According to HSE06, the Bi(Se) defect in a sheet of Si₂Se (1 in 16) has a calculated largest E_g near the Fermi energy of 0.572 eV, a calculated ε(lowest unoccupied) − ε(highest occupied) of 0.572 eV, a M_tot per cell of 1 μB and a highest spin moment of any atom of 0.327 μB. According to rVV10, ordered HfPtSe₁.₅Te₂.₅ (P1) has a density of states N(E) averaged over approximately E_F ± 0.4 eV of 0.246 states/eV per atom.